DFT results

We ran rVV10 on C4Te6 [P21/c] and found that its volume is 27.5 Å3/atom.
We ran LDA on Mn5Ta4V [P4/mmm] ((001) biaxial strain, ε = -1%) and found that its electronic DOS in a window of about ±0.2 eV centered on the Fermi energy is 0.321 states/eV per atom.
When Cu4Pd2Ti [C2/m] is calculated with r2SCAN, the volume is 13.1 Å3/atom.
We ran r2SCAN on IrNi3Si5V3 [R3m] and found that its calculated E_g is 0.00 eV.
When BaSn [P63/mmc] (in the BaBi lattice) is calculated with vdW-DF-C09, the Fermi-surface average of v_F is 2.653 10⁵ m/s.
We ran MACE-MPA-0 (machine-learned potential) on C6HfSi2Ti3 [P3m1] ([11-20] axis strained uniaxially by +2.4%) and found that its total energy per atom referenced to zero strain is 3.054 meV/atom and its uniaxial stress σ (positive in tension) is 3.230 GPa.
We ran PBEsol on IrPb2 [C2/m] and found that its volume is 22.8 Å3/atom.
When GeInTe3 (R-3) is measured, a = 7.086, c = 21.206 Å (single crystal). When GeInTe3 [R-3] is calculated with HSE06+D3, the length of lattice vector a is 7.121 angstrom, the c is 21.92 angstrom, the volumetric mass density is 5.900 g/cm^3, the mean NN distance is 2.624 angstrom, the d_min(Te–first shell) is 2.572 angstrom and the longest Te bond length in the first coordination shell is 2.572 angstrom.
We ran r2SCAN on SrB2PbO6 [R-3] and found that its ΔE_f is -2.37 eV atom⁻¹.
Experimentally, unstrained O2Ti (anatase, I41/amd) has a hole mass of 0.8 m_e. When anatase (O2Ti) (+1.5% [001]/[110] shear strain) is calculated with GFN1-xTB (tight binding) (remark: doubtful), the reciprocal of the direction-averaged inverse hole effective mass is 1.212 mₑ.
We ran r2SCAN on CoRuW2 [P4/mmm] and found that its electronic DOS in a window of about ±0.2 eV centered on the Fermi energy is 0.754 states/eV per atom, its Fermi-surface average of v_F is 5.267 10⁵ m/s, its G_H is 132.2 GPa, its VRH Young's modulus is 347.6 GPa, its elastic stiffness coefficient c11 is 410.1 GPa and its elastic stiffness coefficient c12 is 306.9 GPa.
When Cu2Se3 [Cmcm] ((010) biaxial strain, ε = +2.4%) is calculated with rev-vdW-DF2, the electronic DOS in a window of about ±0.2 eV centered on the Fermi energy is 0.486 states/eV per atom, the total energy per atom referenced to zero strain is 3.629 meV/atom and the mean in-plane normal stress in the tension-positive convention is 1.344 GPa.
We ran r2SCAN on Al5Co2Nb [I4/mmm] (remark: doubtful: it includes the strain energy of another functional's geometry) and found that its ΔE_f is -0.50 eV atom⁻¹.
As measured, HgI2 (tetragonal, P42/nmc) has a band gap of 2.13 eV (300 K, direct). When HgI2 [R-3m] is calculated with evGW@r²SCAN, the calculated minimum direct band gap is 2.356 eV.
We ran PET-MAD-S 1.6 (machine-learned potential) on MgGaF5 [P-1] and found that its K_0 is 40 GPa.
When CoPtRuV [Pmmm] is calculated with PBEsol+SOC, the electronic DOS in a window of about ±0.2 eV centered on the Fermi energy is 0.698 states/eV per atom.
We ran r2SCAN on W4CoAl3 [Cm] and found that its volume is 14.8 Å3/atom.
When CrNi8 [I4/mmm] is calculated with MEAM (force field) (remark: without LO-TO splitting), the highest-frequency Γ mode without LO–TO splitting is 287 cm-1.
We ran HISS on Pd4RuTa [F-43m] and found that its electronic DOS in a window of about ±0.2 eV centered on the Fermi energy is 0.377 states/eV per atom, its DOS spin polarization near E_F is -40.93 % and its largest atomic spin magnetic moment is 2.291 Bohr magnetons.
We ran BEEF-vdW on MgSnSb2 [I-42d] and found that its volume is 36.4 Å3/atom.
We ran LDA on CCl2F3I [Cmce] and found that its calculated minimum direct band gap is 2.003 eV.
When HfTiMoCo [P4mm] is calculated with PET-OMat-S (machine-learned potential), the K_0 is 163 GPa.
When Ba2CoO6P [Fm-3m] (antiferromagnetic order between adjacent (001) planes) is calculated with TASK, the net spin moment is 0.00 μB per atom.
We ran r2SCAN on As3H4MnNS6 [R3] ((0001) plane strained biaxially by +2.25%, remaining dimensions unchanged) and found that its net spin moment is 0.33 μB per atom.
We ran PET-OMat-S (machine-learned potential) on Ba2RuFeO6 [Fm-3m] (-1.5% uniaxial strain along [111]) and found that its total energy per atom referenced to zero strain is 2.155 meV/atom and its uniaxial stress σ (positive in tension) is -3.560 GPa.
When Ba4BiTe2I [I4/mmm] is calculated with mBEEF, the electron effective mass m* is 0.39 mₑ.
When H2O3Sn2 [R-3] is calculated with DD-RSH-CAM, the photon energy at which the absorption coefficient reaches 10 μm⁻¹ is 6.423 eV, the reflectivity at 589 nm is 7.807 %, the n at 589 nm is 1.776, the extinction coefficient at 589 nm is 0.000, the n at 193 nm is 2.154 and the extinction coefficient at 193 nm is 0.151.
When Sr2CoVO6 [Fm-3m] is calculated with vdW-DF3-opt2, the wavenumber of the lowest-lying optical phonon at the Brillouin zone centre (negative if imaginary) is 78.87 cm-1.
We ran r2SCAN on MgO3Si ilmenite and found that its electron effective mass m* is 0.40 mₑ.
We ran r²SCAN+D3(BJ) on Al2Mg2Se3Te2 [P-3m1] and found that its calculated minimum direct band gap is 2.616 eV.
We ran PBEsol on MnCo2Ge [Fm-3m] (+2% biaxial strain in the (111) plane) and found that its volume is 11.6 Å3/atom.
When SrFe2Se4 [I4/m] is calculated with SevenNet-0 (machine-learned potential) (remark: without LO-TO splitting), the highest-frequency Γ mode without LO–TO splitting is 307 cm-1.